Calculated properties

formula  space group  case  method  remark  E_f [eV]
Ag4SnBi  F-43m  neutral H interstitial, 24-atom cell, from the pure elements  mBEEF  doubtful: it includes the strain energy of another functional's geometry  0.53
Y3Ni7Ge4  C2/m  neutral Ni-on-Ge antisite (6-fold site), 28-atom cell, from the pure elements  MACE-MPA-0 (machine-learned potential)  -  1.31
Y4Ag  #139  neutral vacancy on the silver sublattice (V_Ag), in the silver-rich limit, using a cell of 25 atoms  MACE-MPA-0 (machine-learned potential)  -  1.30
ScHf3Ir12  #123  neutral vacancy on the iridium sublattice (V_Ir) (site 4 of 5), 32-atom cell, μ_i = μ_i(pure element)  MACE-MPA-0 (machine-learned potential)  -  2.16
VMo6  #166  neutral vacancy on the vanadium sublattice (v_V), in the molybdenum-rich limit, using a cell of 28 atoms  r²SCAN+D3(BJ)  doubtful  3.58
Ru2NiB2  P4/mbm  neutral H interstitial, 40-atom cell, from the pure elements  DFT (r2SCAN)  -  0.59
CsAgCl3  #139  neutral vacancy on the chlorine sublattice (V_Cl) (5-fold site), 40-atom cell, μ_i = μ_i(pure element)  hybrid DFT (HSE06)  doubtful: it includes the strain energy of another functional's geometry  0.36
Mg2GaAl3O8  R3m  neutral Mg vacancy (6-fold site), 56-atom cell, from the pure elements  N12  doubtful: it includes the strain energy of another functional's geometry  8.67